non-SCC DFTB (tight binding) run on hexagonal diamond (C) finished: electron effective mass = 0.49 m_e; vs experimental value: C (diamond, Fd-3m): electron mass 0.386 m_e (single crystal, conductivity, time-resolved cyclotron resonance)